DFT results

Compound	Symmetry	Case	Theory	Calculated bandgap energy [eV]	experimental value
CaLa2P	-	(11-20) film, about 8 Å thick (on the ordered crystal's own axes), with Ba for the outermost Ca	HSE	0.00	-
Al3Fe4Si	No. 123	-	HSE	0.00	-
Ir2S3 (iridium sesquisulfide)	No. 60	-	GGA-PBEsol	0.76	-
TiV2	-	(110) film, about 9 Å thick	HSE	0.00	-
PdNiPt8La2	No. 187	-	r2SCAN-L	0.00	-
CuPt2Co2	No. 44	-	HSE	0.00	-
Al6Cu	No. 139	-	GGA-PBEsol	0.00	-
CrMo3	No. 123	(110) facet, 4.3-Å-thick slab	DFT-LDA	0.00	-
MoHfSi	No. 189	(10-10) facet, 6.1-Å-thick slab	HSE	0.00	-
AlB2-type tantalum diboride	No. 191	-	MN12-SX	0.00	band gap = 0 eV (metallic, no gap)
SnZrSe4	No. 11	-	HSE06+D3	1.30	-
CdSnCl6	R-3	-	HSE12	3.68	-
CuY3O6	No. 2	-	HSE	2.34	-
CaY3	-	(0001) film, about 11 Å thick ({0001} on the underlying hexagonal axes)	r²SCAN	0.00	-
MoTi3C4	No. 166	(11-20) facet, 4.6-Å-thick slab	HSEsol	0.00	-
NiPt3La3	No. 44	(100) facet, 4.0-Å-thick slab	HSE	0.00	-
Ti3TaMn2	-	(101) film, about 11 Å thick (on the ordered crystal's own axes), with Cu for the outermost Mn	HSE	0.00	-
TlNa2PO4	No. 121	(100) facet, 11.2-Å-thick slab	HISS+SOC	3.85	-
FePt4Pd4	I4/mmm	(110) surface, 11.6 Å film	MS1	0.00	-
Ga2Hf	No. 65	-	GGA-PBEsol	0.00	-
Pd5Au	C2/m	(100) surface, 9.0 Å film	HSE12	0.00	-
SnNi8As2	No. 2	(001) facet, 18.0-Å-thick slab	HSE12s	0.00	-
Au3Y2Ca	No. 123	(110) facet, 10.1-Å-thick slab	HSE	0.00	-
Na2CdSTe	P3m1	(11-20) surface, 4.6 Å film	HSE	2.81	-
SnGaCu	No. 166	-	r2SCAN+rVV10	0.00	-
HfTi5In6	Immm	(001) surface, 6.3 Å film	r2SCAN+SOC	0.00	-
Cd3Hg3S2Se4	P1	-	B3PW91	1.11	-
Mo5WTiTa	No. 131	-	rev-vdW-DF2	0.00	-
Rh4YCe3P4	No. 5	-	r²SCAN	0.00	-
PBr5 (phosphorus(V) bromide)	No. 57	-	GGA-PBEsol	1.83	-
AuSn5P4	I4/mmm	(001) surface, 13.8 Å film	GGA-PBEsol	0.00	-
Ti4BiN2S	P-6m2	-	HSE12	0.00	-